crystal & space group & functional & ΔH$_{mix}$ relative to BiSbAs$_{2}$ (Pm) and BiSbP$_{2}$ (Pm) [meV/atom] \\
\hline
BiSbAsP & P1, #1 & DFT (r2SCAN) & 3.732 \\